Crystal; Symmetry; Functional; Shear modulus (Hill average) [GPa]; Young's modulus (Hill average) [GPa]; Elastic constant C11 [GPa]; Elastic constant C12 [GPa]; Elastic constant C13 [GPa]; Elastic constant C33 [GPa]
ordered MoAs0.5Sb0.5; P-6m2; PET-OMAD-S (machine-learned potential); 85.62; 219.3; 222.6; 94.46; 153.0; 327.6